Calculations on S$_{5}$Se$_{3}$Sn$_{2}$WZr (P1, triclinic) with PBEsol yield a DOS near E$_{F}$ (about ±0.4 eV) of 0.397 states/eV per atom, a shear modulus (VRH average) of 19.17 GPa, a Young's modulus (Voigt–Reuss–Hill average) of 47.53 GPa, a Voigt-Reuss-Hill Poisson ratio ν$_{VRH}$ of 0.240, a polycrystalline longitudinal sound velocity of 3.266 km s⁻¹ and an aggregate shear-wave velocity V$_{S}$ of 1.911 km s⁻¹.

Calculations on Ga7NP3Bi3 (R3m) with r2SCAN+SOC yield a DOS near E$_{F}$ (about ±0.4 eV) of 0.171 states/eV per atom.

With PBEsol, we obtain for CdInRh (Imma, orthorhombic) a DOS near E$_{F}$ (about ±0.4 eV) of 0.354 states/eV per atom, a shear modulus (VRH average) of 49.88 GPa, a Young's modulus (Voigt–Reuss–Hill average) of 129.8 GPa, an ω$_{max}$(Γ) of the simulation cell of 238.1 cm^-1, an E$_{mix}$ (ref. RhIn$_{2}$ and RhCd$_{2}$, both I4/mcm) of -45.02 meV per atom and a Voigt-Reuss-Hill Poisson ratio ν$_{VRH}$ of 0.301.

With HSE06, we obtain for Al$_{2}$Lu$_{3}$O$_{2}$Y$_{3}$ (Fmmm, orthorhombic) a DOS near E$_{F}$ (about ±0.4 eV) of 0.520 states/eV per atom and an ω$_{max}$(Γ) of the simulation cell of 417.3 cm^-1.

With LDA, we obtain for ZnCdO2 (P-6m2) a DOS near E$_{F}$ (about ±0.4 eV) of 0.130 states/eV per atom.

With PBEsol, we obtain for Ti3Ta6MoW2 (Immm) a DOS near E$_{F}$ (about ±0.4 eV) of 1.164 states/eV per atom, a shear modulus (VRH average) of 75.33 GPa, a Young's modulus (Voigt–Reuss–Hill average) of 200.3 GPa, an ω$_{max}$(Γ) of the simulation cell of 236.9 cm^-1, an E$_{mix}$ (ref. TiTa$_{2}$Mo and TiTa$_{2}$W, both Immm) of 0.364 meV per atom and a Voigt-Reuss-Hill Poisson ratio ν$_{VRH}$ of 0.330.

Calculations on AlNb$_{2}$V$_{3}$ (R$\bar{3}$m, rhombohedral) with LDA yield a DOS near E$_{F}$ (about ±0.4 eV) of 1.023 states/eV per atom.

With PBEsol, we obtain for B$_{2}$Re (P6$_{3}$/mmc, hexagonal) a DOS near E$_{F}$ (about ±0.4 eV) of 0.362 states/eV per atom.

Calculations on AuF$_{2}$ (Cmce, orthorhombic) with rVV10 yield a DOS near E$_{F}$ (about ±0.4 eV) of 0.462 states/eV per atom.

Calculations on InNdO (P4/nmm, tetragonal) with r2SCAN yield a DOS near E$_{F}$ (about ±0.4 eV) of 1.215 states/eV per atom, a spin polarization near the Fermi level of 70.99 % and a largest on-site spin moment of 3.063 μB.

With r2SCAN+rVV10, we obtain for L12 FePt$_{3}$ (Pm$\bar{3}$m, cubic) (remark: not the ground state) a DOS near E$_{F}$ (about ±0.4 eV) of 0.792 states/eV per atom, a spin polarization near the Fermi level of -31.29 % and a largest on-site spin moment of 3.570 μB. When it is measured, the ordered moment is 3.3 μB (Cu3Au type, for Fe, atomically ordered, neutron diffraction).

With r2SCAN+SOC, we obtain for Ir$_{2}$NbV$_{5}$ (P$\bar{4}$m2, tetragonal) a DOS near E$_{F}$ (about ±0.4 eV) of 0.749 states/eV per atom and an E$_{mix}$ (ref. Nb$_{3}$Ir and V$_{3}$Ir, both Pm$\bar{3}$n) of 40.06 meV per atom.

Calculations on Ag$_{3}$BaPb (Fmm2, orthorhombic) with PBEsol yield a DOS near E$_{F}$ (about ±0.4 eV) of 0.460 states/eV per atom and an ω$_{max}$(Γ) of the simulation cell of 148.9 cm^-1.

With HSE12s, we obtain for GeSi$_{3}$Ta$_{3}$Te$_{4}$Zr (Cm, monoclinic) a DOS near E$_{F}$ (about ±0.4 eV) of 0.318 states/eV per atom.

With r2SCAN, we obtain for ordered Ca$_{5}$Mg$_{0.5}$Cd$_{0.5}$ (I4/mmm, tetragonal) a DOS near E$_{F}$ (about ±0.4 eV) of 0.944 states/eV per atom, an ω$_{max}$(Γ) of the simulation cell of 206.3 cm^-1 and an E$_{mix}$ (ref. Ca$_{5}$Mg and Ca$_{5}$Cd, both P4/mmm) of 2.949 meV per atom.

With HSE03, we obtain for AsIn$_{4}$NP$_{2}$ (Pmm2, orthorhombic) a DOS near E$_{F}$ (about ±0.4 eV) of 0.025 states/eV per atom.